Formula	Symmetry	Case	Theory	Remark	Result
a-Si₃N₄ surface at coverages of 4.3 nm⁻² for NH₂ and 4.3 nm⁻² for NH	-	etch step (*N)2SiF2 + HF(g) → (*N)SiF3 + *NH (HF breaking the Si-N back bond, with a neighbouring group of the surface as the proton's relay; once the site has reacted with 1 HF), 1.16 nm² slab cell, reaction at the Si with starting bonds of 1.59 and 1.61 Å to F and 1.73 and 1.75 Å to N, of which the 1.73 Å one is cleaved	transition-state theory on rev-vdW-DF2//r²SCAN+rVV10	r2SCAN+rVV10 missed its lab check on barriers; a proton is already shared or passed in the adsorbed state; its edge-sharing tetrahedra may be unusually reactive; one patch of a glass that a learned potential made; one site of one small amorphous model; the surface is metastable, as it has a lower form	log10 of the rate constant in s⁻¹ for reaction from the adsorbed state at 25 °C -19.6; log10 of the rate constant in s⁻¹ for reaction from the adsorbed state at 250 °C -5.7; log10 of the rate constant in s⁻¹ for reaction from the adsorbed state at 600 °C 1.7
oxygen-vacancy–nitrogen complex near the interface of an amorphous HfO₂ film on amorphous Al₂O₃	-	within non-crystalline Al₂O₃, 0.1 Å from interface no. 1	HSE	one site in one model; a metastable level; this method missed its lab check	+1/0 trap level above the valence band edge of amorphous HfO₂ 2.68 eV
rutile (titania)	-	substitutional Os impurity at the Ti site (Os_Ti), net spin moment: 2 μB for charge +2, 3 μB for charge +1	DD-r²SCAN	depends on the cell's size; the host also self-traps holes; such values missed their lab check	E_em for hole capture at q = +1 (vertical, if radiative) 0.52 eV; vertical absorption energy for exciting a valence band electron to the defect at charge +2 2.13 eV
isolated Ge atom on TiN(111) capped with a complete layer of O on the lattice sites of the next N layer	-	-	RPBE	the same calculation in r2SCAN+rVV10 missed its lab check on barriers; an idealized termination	E_a for hopping along the fast-diffusion direction 0.237 eV
reaction Ru(chd)(CO)3* → Ru(CO)3* + chd* on Al/Ru-terminated RuAl(110)	-	chd: 1,3-cyclohexadiene	optB88-vdW//rev-vdW-DF2	this method puts whole depositions too far uphill	reaction energy E_rxn, non-interacting separate adsorbates -0.38 eV
4H-silicon carbide	P6₃mc	substitutional B impurity at the Si site adjacent to a substitutional B impurity at the Si site (B_Si–B_Si), 4H polytype, charge -1, C1 symmetry, local vibrational mode: the highest of 5, mostly of atoms other than the defect's B and B, in a phonon gap	r²SCAN	its lab check passed, but had no case like this	harm. freq. 718 cm⁻¹; harmonic LVM frequency with the defect's B pair as ¹⁰B–¹⁰B instead of ¹¹B–¹¹B 719 cm⁻¹; harmonic wavenumber for ¹²C → ¹³C isotopic substitution at a site 1.65 Å from the B atom of the defect 711 cm⁻¹
MoP (molybdenum phosphide)	P6̄m2	vacancy-mediated Cd diffusion, substitutional on the Mo site, paired with a Mo vacancy, chemical potentials limited by the elemental phases or spontaneous vacancy formation, competing compounds neglected	optB86b-vdW on r²SCAN geometries	the same calculation in r2SCAN missed its lab check; a structure wasn't relaxed in its final electronic state; a saddle isn't fully relaxed; diffusion in real samples may be far faster	Mo-rich activation energy for diffusion via equilibrium vacancies 5.86 eV; P-rich activation energy for diffusion via equilibrium vacancies 4.49 eV
N vacancy close to the Si₃N₄/Al₀.₂₅Ga₀.₇₅N interface for the two polar orientations of Al₀.₂₅Ga₀.₇₅N	-	site in Al₀.₂₅Ga₀.₇₅N, distance to interface 1 = 1.4 Å, Al₀.₂₅Ga₀.₇₅N(0001) metal face next to Si₃N₄	r²SCAN	one site in one model; a metastable level in HSE06; the same calculation in HSE06 missed its lab check	energy of the +3/+2 transition level relative to the valence-band edge of Al₀.₂₅Ga₀.₇₅N 0.14 eV; energy of the +2/+1 transition level relative to the valence-band edge of Al₀.₂₅Ga₀.₇₅N 0.04 eV
MgF2(110)	-	ligand transfer F* + Al(C2H5)3 → C2H5* + AlF(C2H5)2, which hands C2H5 to a top Mg atom (originally bonded to 5 F), 1.58 nm² cell	RPBE//r²SCAN+rVV10	r2SCAN+rVV10 missed its lab check on barriers; a higher saddle may lie on the way; a lower path may exist	barrier height measured from the adsorbed state 1.22 eV; transition state energy with respect to the separated reactants 1.35 eV; energy barrier of the back reaction from the adsorbed products 0.45 eV; effective activation energy E_a,eff (largest uphill climb from any state to a later one, desorption included) 1.95 eV
MoS₂ (molybdenum disulphide)	-	struck S lattice atom, 2H polytype, 3 Mo bonds, 150-atom cell, 0 K, lattice relaxed with r2SCAN+rVV10, recoil direction [-0.11 -0.89 1 -0.55], 104° from a bond, straight path passing 1.1 Å from the S atom 4.7 Å ahead, single trajectory, initial kinetic energy 14.3 eV	r²SCAN molecular dynamics	-	potential energy increase ΔU with respect to the ideal lattice after 3.65 fs 0.61 eV; potential energy increase ΔU with respect to the ideal lattice after 6.15 fs 1.44 eV; potential energy increase ΔU with respect to the ideal lattice after 8.73 fs 2.40 eV; potential energy increase ΔU with respect to the ideal lattice after 12.81 fs 3.88 eV; potential energy increase ΔU with respect to the ideal lattice after 18.71 fs 5.64 eV; potential energy increase ΔU with respect to the ideal lattice after 26.84 fs 6.86 eV
diffusion of subsurface F toward the Ni/Si-terminated NiSi(111) surface	-	cell convention b < a < c, the least tightly bound atom in a 5.2 F/nm² overlayer (4 per cell), the others kept adsorbed, most stable site with 2.15 Å ≤ d ≤ 4.3 Å → most stable site with d ≤ 2.15 Å, d the depth	r²SCAN+rVV10 + harmonic transition-state theory on rescaled rev-vdW-DF2 geometries and vibrations	not checked against measurements	log₁₀[k(200 °C)/s⁻¹] 3.0; log₁₀[k(300 °C)/s⁻¹] 4.7; log₁₀[k(400 °C)/s⁻¹] 5.9
bixbyite indium(III) oxide	-	substitutional Mg impurity at the In site adjacent to a substitutional Ge impurity at the In site (Mg_In–Ge_In), charge +1, spin 1/2, on the In site with 6 O at a mean 2.18 Å and the In site with 6 O at a mean 2.19 Å, about C1 symmetry, nucleus: In with 6 O at 2.11 to 2.29 Å, 2.29 Å from the atom with the most spin	r²SCAN on HSE06 geometries	a lower, rearranged state exists	NQCC of ¹¹⁵In 163 MHz; ∫(ρ↑ − ρ↓) dV over the atom's Voronoi cell -0.005 electrons
a single Ag adatom on Cu(111) under 3% of biaxial tension	-	-	GGA-PBEsol	not checked against measurements	E_a for hopping along the fast-diffusion direction 0.053 eV
SiO2	P41212	α-cristobalite structure, in shear on (010) along [100], other stresses relaxed	r²SCAN	past the peak, where the crystal may have given way; past the first instability in r2SCAN	shear-induced dilatation at 56.9% shear strain -17.7 %
rhombohedral bismuth(III) selenide	-	F at an interstitial site (Fᵢ)	r²SCAN+rVV10	-	shortest F–Bi bond length, q = +1 2.26 angstrom
amorphous In-Ga oxide (In:Ga = 1:1)	-	O atom (bonded to 1 In and 2 Ga at 1.86 to 2.09 Å), defect-free, quenched sample 8	r²SCAN with semicore states	such values missed their lab check; a learned potential made the glass	¹⁷O quadrupolar coupling constant C_Q 5.82 MHz
BAs (boron arsenide)	F4̄3m	fully relaxed (001)[100] shear deformation	r²SCAN	-	strain normal to the shear plane at 1.4% shear strain 0.0 %; strain normal to the shear plane at 3.5% shear strain 0.1 %; strain normal to the shear plane at 7% shear strain 0.5 %; strain normal to the shear plane at 10.5% shear strain 1.0 %; strain normal to the shear plane at 14% shear strain 1.7 %; strain normal to the shear plane at 17.5% shear strain 2.5 %
aqueous-phase oxidation of Si(SiH₃)(OH)₂-SiH₃ (a model cluster for silicon) by HO₂⁻ at the Si-Si bond	-	1 further explicit water, etchant at 1 mol/L, an alternative to the lowest path found, multistep oxidation	r²SCAN-D4/SMD//B3LYP-D4	this method missed its lab check; with so few waters the barrier may be far off	activation free energy at 25 °C (largest rise from the reactants or any earlier minimum) 31.1 kJ/mol
interstitial H near the interface of monoclinic ZrO2(001) on amorphous SiO2	-	0.7 Å into the amorphous SiO2 from interface 1, bonded to 1 O at charge +1, bonded to 1 Si at charge -1	TASK	one site in one model; a metastable level in HSE06; the same calculation in HSE06 missed its lab check	trap energy above the monoclinic ZrO₂ valence band, 0/-1 transition 1.64 eV
Pd₂Si (palladium silicide)	P6̄2m	C at an interstitial site (Cᵢ), CH₄ and H₂ partial pressures of 1 bar each, compound formation neglected	PBEsol on rescaled r²SCAN geometries	not checked against measurements	log10 of the equilibrium concentration of dissolved C in atoms per host atom at 100 °C -42.4; log10 of the equilibrium concentration of dissolved C in atoms per host atom at 400 °C -21.4; log10 of the equilibrium concentration of dissolved C in atoms per host atom at 800 °C -11.4
vapor-phase exchange reaction [Pt(acac)2] + SiH₂Cl₂ → [PtH(acac)] + SiHCl₂OC(CH₃)(CHC(CH₃)(O))	-	acac: acetylacetonate	PBE0-D3(BJ)//ωB97X-D3(BJ)	not checked against measurements	enthalpy of activation at 298 K (singlet pathway, from separated reactants) 99.8 kJ/mol
a-Ga-Zn-O (cation ratio Ga:Zn = 2:1)	-	O atom (bonded to 3 Ga; 3.77 Å from the defect) at interstitial H (charge -1; as a hydroxyl; nearest metals Ga at 2.4 Å, Zn at 2.7 Å, Ga at 2.7 Å, Ga at 3.0 Å and Zn at 3.1 Å)	r²SCAN	not checked against measurements; a learned potential made the glass; metals trap two of the electrons; without the cell's charged background, about 0.2 eV higher per unit of positive charge; with the core hole its sign may differ	O 1s binding energy shift in the initial-state approximation, relative to the O mean in the pristine film -0.41 eV; initial-state O 1s core-level binding energy shift relative to the same atom in the defect-free structure -0.77 eV
single Cr atom adsorbed on Al(111)	-	-	RPBE	the same calculation in r2SCAN+rVV10 missed its lab check on barriers	E_a for hopping along the fast-diffusion direction 0.016 eV
the gas-phase ligand exchange WH(CH3)5 + BH3 → WH2(CH3)4 + BH2CH3	-	-	ωB97X-D3(BJ)	-	r(W–H) for the bond formed in the first product 1.68 angstrom; Mayer bond order (MBO) of the newly formed W–H bond in the first product 0.92; first product's Hirshfeld charge on tungsten 0.54 e; r(B–C) for the bond formed in the second product 1.56 angstrom; B-C Mayer BO (bond formed, product 2) 1.16; partial atomic charge of boron in the second product (Hirshfeld method) 0.18 e
monoclinic zirconium dioxide	P2₁/c	substitutional Tc impurity at the Zr site (Tc_Zr), charge +2, spin 1/2, about C1 symmetry, nucleus: Tc with 7 O at 1.81 to 2.34 Å, part of the defect and with the most spin	PBEsol on HSE06 geometries	-	∫(ρ↑ − ρ↓) dV over the atom's Voronoi cell 0.698 electrons
HfZrO4	Pc	Au on Hf's site, net spin 1 μB at charge 0 and 0 μB at charge -1	DD-r²SCAN	such barriers missed their lab check, and real ones can be far lower	Marcus barrier for conduction-band electron capture by the 0 charge state 2.35 eV
gaseous BMe2(CH2SiMe3)	-	name: dimethyl(trimethylsilylmethyl)borane	r²SCAN-D4//ωB97X-D3(BJ)	this method's mean absolute error is over its lab check's limit	ionisation energy (vertical) 9.31 eV
RhAl (rhodium aluminide)	Pm3̄m	vacancy-mediated Nb diffusion, substitutional on the Al site, paired with V_Al	RPBE on r²SCAN geometries	not checked against measurements	E_b(solute–vacancy), with E_b > 0 for attraction 0.13 eV
clean GaAs(110) slab	-	C atom (bonded to 2 H, C and Ga; C-C 1.53 Å, C-Ga 2.06 Å) of intact adsorbed GaEt3, surface coverage 0.74 nm⁻²	PBEsol ΔSCF on r²SCAN+rVV10 geometries	not checked against measurements; at best metastable, as a reacted form is lower	ΔBE(C 1s) relative to C bonded to 2 H, C and Ga in gaseous GaEt3 -1.15 eV
TaN (tantalum mononitride)	P6̄m2	freestanding (0001) thin film (t = 0.72 nm), 5 atomic layers thick, Ta-terminated top and bottom, top side covered with 6.7 ordered H adatoms per nm², current in the [112̄0] direction at 300 K	PBEsol + non-self-consistent spin-orbit coupling on rescaled r²SCAN geometries	not checked against measurements; functionals differ widely on its moments	Sharvin conductance per width G_Sh/W at a Fermi-level offset of -0.2 eV 5.70 G₀/nm; Sharvin conductance per width G_Sh/W at a Fermi-level offset of -0.1 eV 4.99 G₀/nm; Sharvin conductance per width G_Sh/W at a Fermi-level offset of +0.1 eV 3.98 G₀/nm; Sharvin conductance per width G_Sh/W at a Fermi-level offset of +0.2 eV 3.50 G₀/nm
aqueous half-reaction [As(C2O4)(OH)4]⁻ + 2 e⁻ ⇌ [AsO2(C2O4)]³⁻ + 2 H2O	-	ligand, in any protonation state: oxalate	PBE0-D3(BJ)/SMD//B3LYP-D4 with no outer waters and a literature proton hydration energy	the same calculation in ωB97M-V/SMD missed its lab check; the method's mean absolute error on like measurements is 0.38 V	standard reduction potential on the SHE scale -0.49 V
amorphous mixed oxide of indium, gallium and zinc in the atomic proportions 1:3:6	-	Zn atom (bonded to 3 O and 1 H; to 4 O without the defect; 1.97 Å from the defect) at an O vacancy holding one H (charge -1; as H on metal; the missing O was bonded to 1 Ga and 3 Zn; nearest metals Ga at 1.8 Å, Zn at 2.0 Å, Zn at 2.0 Å, Zn at 2.6 Å and In at 3.3 Å)	HSE06 on r²SCAN geometries	such values missed their lab check; a learned potential made the glass; it may ionize in a larger cell; metals trap two of the electrons, and in HSE06 such forms are almost never as stable as charge +1	⁶⁷Zn C_Q 47.9 MHz